When Si at the P position (SiP) in CuIn3P2Te2 [P-4m2] (1/8 substitution) is calculated with GGA-PBEsol, the computed HOMO-LUMO energy gap ΔEHL is 0.000 eV.

When Cl at the Ge position (ClGe) in Ge2As2Te5 [P-3m1] (1/8 substitution) is calculated with rev-vdW-DF2, the computed HOMO-LUMO energy gap ΔEHL is 0.000 eV.

When Cu2CdGeSe3Te [Cm] is calculated with HSE, the computed HOMO-LUMO energy gap ΔEHL is 0.762 eV.

When neutral interstitial Si (Si_i) in Ti3SiO8 [Pm] (24-atom supercell) is calculated with DD-r2SCANH, the computed HOMO-LUMO energy gap ΔEHL is 2.368 eV.

When I substituting for Te in Ag2ZnSnS3Te [P1] (1 in 5) is calculated with r2SCAN+rVV10 (remark: doubtful: the moment doesn't fit the electron count, so bands are partly filled on this k-mesh), the computed HOMO-LUMO energy gap ΔEHL is 0.000 eV.

We ran r2SCAN+D3(BJ) on a neutral vacancy on the Ta sublattice (VTa) in CsTaI6 [C2/c] (32-atom supercell) and found that its computed HOMO-LUMO energy gap ΔEHL is 0.000 eV.

We ran LDA on ordered In0.75Ga0.25As [P3m1] and found that its computed HOMO-LUMO energy gap ΔEHL is 0.000 eV.

We ran HSE on OsTlO3 [R-3] (remark: doubtful: the cells may be in different spin or electronic states, so their differences needn't come from the stated change) and found that its computed HOMO-LUMO energy gap ΔEHL is 0.274 eV.

We ran HSE on S at the Cl position (SCl) in Tl2InTiCl6 [R-3] (1/18 substitution) and found that its computed HOMO-LUMO energy gap ΔEHL is 2.218 eV, its total spin magnetic moment of the cell is 2 μ_B and its highest spin magnetic moment among all atomic sites is 0.872 μ_B.

When Cs6Li6Fe6AsS11 [P1] is calculated with HSE, the computed HOMO-LUMO energy gap ΔEHL is 1.157 eV and the highest spin magnetic moment among all atomic sites is 3.619 μ_B.

When Li at the vanadium position (Li_V) in Ni3V2O8 [Cmce] (1/4 substitution) is calculated with r²SCAN, the computed HOMO-LUMO energy gap ΔEHL is 0.000 eV.

When a neutral Zn antisite on the Cu site (ZnCu) in H6Cu3ZnO6Cl2 [P-3m1] (36-atom supercell) is calculated with HSE, the computed HOMO-LUMO energy gap ΔEHL is 3.628 eV, the total spin magnetic moment of the cell is 5 μ_B and the highest spin magnetic moment among all atomic sites is 0.772 μ_B.

When I at the S position (IS) (site 3 of 3) in HfS3 [P21/m] (1/24 substitution) is calculated with rVV10, the computed HOMO-LUMO energy gap ΔEHL is 0.000 eV.

We ran GGA-PBEsol on a neutral vacancy on the Mg sublattice (VMg) in Mg2CrCo3S8 [R-3m] (28-atom supercell) (remark: not the ground state) and found that its computed HOMO-LUMO energy gap ΔEHL is 0.000 eV.

We ran HSE on vanadium at the Te position (3-fold site) in GeAs2Te4 [R-3m] (1/16 substitution) (remark: doubtful: the moment doesn't fit the electron count, so bands are partly filled on this k-mesh) and found that its computed HOMO-LUMO energy gap ΔEHL is 0.000 eV, its total spin magnetic moment of the cell is 2.25 μ_B and its highest spin magnetic moment among all atomic sites is 2.468 μ_B.

When O at the P position (OP) (next to 1 Ga and 3 In) in In5GaP6 [P2] (1/12 substitution) is calculated with r²SCAN, the computed HOMO-LUMO energy gap ΔEHL is 0.000 eV.